Calculated properties

* SrIn2S4 (Fddd): HSE high-frequency dielectric constant 5.01, refraction index 2.24, optical birefringence 0.253, sub-bandgap reflectance 0.146, electronic contribution to the polarizability 24.6 Å³ per formula unit